{"compound": "2D heterostructure HgI2/In2Se3-tet", "method": "r2SCAN+rVV10", "interface dipole [eV]": 0.004}
{"compound": "2D heterostructure PtSe2/BiTeCl", "method": "r2SCAN+rVV10", "remark": "unreliable, as it has next to no gap", "interface dipole [eV]": -0.007}
{"compound": "2D heterostructure BiTeBr/BiTeI", "method": "r2SCAN+rVV10", "interface dipole [eV]": 0.01}
{"compound": "cubic C(100) grown on hexagonal MoTe2(0001)", "method": "r2SCAN+rVV10", "interface dipole [eV]": 0.58}
{"compound": "AlSb(100) grown on In4Se3(010)", "method": "r2SCAN+rVV10", "interface dipole [eV]": 0.12}
{"compound": "I-42d CdSnP2(101) on I-42d AgGaSe2(101)", "method": "r2SCAN+rVV10", "interface dipole [eV]": -0.29}
{"compound": "Pt(111) grown on trigonal GeO2(10-11)", "method": "r2SCAN+rVV10", "interface dipole [eV]": -0.32}
{"compound": "I41md NbAs(001) on I-42m Zr3GeO8(001)", "method": "r2SCAN+rVV10", "interface dipole [eV]": 0.00}
{"compound": "TaAs(001) grown on CaO2(001)", "method": "r2SCAN+rVV10", "interface dipole [eV]": -1.20}
{"compound": "CaTe(100) grown on PbSe(100)", "method": "r2SCAN+rVV10", "interface dipole [eV]": -0.09}
{"compound": "NbGa3(001) grown on InP(100)", "method": "r2SCAN+rVV10", "interface dipole [eV]": -0.66}
{"compound": "SrZrN2(10-14) grown on CuPN2(110)", "method": "r2SCAN+rVV10", "interface dipole [eV]": -2.55}
{"compound": "SnS2 on BiTeBr", "method": "r2SCAN+rVV10", "interface dipole [eV]": 0.012}
{"compound": "Cu2O(110) grown on cubic GeTe(110)", "method": "r2SCAN+rVV10", "interface dipole [eV]": 0.11}
{"compound": "orthorhombic SrZrO3(001) grown on ScAlN2(010) [wurtzite (10-10)]", "method": "r2SCAN+rVV10", "interface dipole [eV]": 0.56}
{"compound": "Bi2Te2S on WSe2", "method": "r2SCAN+rVV10", "interface dipole [eV]": 0.036}